DFT results

Crystal  System  Theory  Remark  O K-edge onset energy relative to that of the same atom in the defect-free cell [eV]  O K-edge XAS centroid shift vs. the same atom in the defect-free structure [eV]
a-InGaZnO₄ at a low density of 5.53 g/cm³  O atom (neighbours In at 2.08 Å (which has 4 O), In at 2.18 Å (5 O), In at 2.28 Å (6 O), In at 2.33 Å (5 O); 2.65 Å from the defect) at an O vacancy (charge +2; the missing O was bonded to 3 In and 1 Ga; nearest metals In at 1.7 Å, Ga at 2.5 Å, In at 2.5 Å, In at 2.6 Å and Zn at 3.0 Å)  LAK with a full core hole on r2SCAN geometries  such values missed their lab check; a learned potential made the glass; includes a lasting rearrangement of the glass  0.40  -0.12